Simulation summary

Q: What does MACE-MPA-0 (machine-learned potential) give for monoclinic Zn₃Mg₃SSe₂Te₃ [Pm, No. 6]?
A: The volume is 27.9 Å³/atom.

Q: What does r²SCAN give for orthorhombic ordered SrTe₀.₂₅Se₀.₇₅ [Pmmm, No. 47]?
A: The density is 4.552 g/cm³, the mean distance to the nearest neighbour is 3.154 Å, the lattice constant a is 4.506 Å, the lattice constant b is 6.401 Å, the lattice constant c is 9.041 Å and the mean distance from the Te site to its 6 nearest neighbours is 3.252 Å.

Task: estimate the r²SCAN result for In2GaAs2Sb [Cm].
Answer: lattice constant a 14.33 Å, lattice constant b 4.308 Å, lattice constant c 6.119 Å, density 5.539 g/cm³, mean distance to the nearest neighbour 2.566 Å and β of the conventional cell 115.0 °

Q: What does LDA give for orthorhombic gallium monophosphide (GaP) [Cmc2₁, No. 36]?
A: The calculated band gap is 1.27 eV.
Measurements on GaP (F-43m) find a band gap of 2.24 eV (p-type).